Calculated properties

crystal, system, theory, local spin population from Voronoi analysis [electrons]
zincblende GaP, "magnesium at the gallium position adjacent to cadmium at the gallium position, charge -1, spin 1/2, about Cs symmetry, nucleus: P with 4 Ga at 2.36 to 2.37 Å, 7.72 Å from the atom with the most spin", r2SCAN on HSE06 geometries, 0.032